DFT results

Q: What does LDA on r²SCAN+rVV10 geometries give for a freestanding Hf0.5Zr0.5O2 membrane with (011) faces and 8 cation layers, derived from the monoclinic P21/c polymorph (alternating Hf and Zr planes, 1 O adsorbed as peroxide on each surface per 38 Å² cell) (remark: not checked against measurements)?
A: The surface energy γ (mean of both faces, relative to the crystal and free O2 at 0 K) is 1.67 J m⁻², the E_rel w.r.t. monoclinic P21/c bulk and O2(g) at 0 K is 488.6 meV per cation, the reaction energy per O added to the bare film as a peroxide from O2 (negative if favourable) is -0.214 eV and the absolute electrostatic potential energy difference between the vacuum regions on either side of the slab is 0.14 eV.

Task: estimate the r²SCAN+rVV10 on rescaled PBEsol geometries result for the (3 -1 1) face of cubic nickel (Ni) (space group Fm-3m) (stepped surface with (100) terraces, unreconstructed) (remark: not checked against measurements).
Answer: surface energy γ 2.88 J m⁻²

Task: estimate the PBEsol on r²SCAN+rVV10 geometries result for a free-standing (010) film of 6 cation layers cut from non-polar orthorhombic (Pbcn) ZrO2 (indexed on a 5.0 × 5.6 × 5.2 Å cell, bare) (remark: not checked against measurements; the Pbcn crystal isn't quite a minimum; it may have no barrier to the lower form; only metastable).
Answer: surface energy γ (mean of both faces) 2.40 J m⁻² and energy with respect to the bulk monoclinic (P21/c) phase 811.4 meV per cation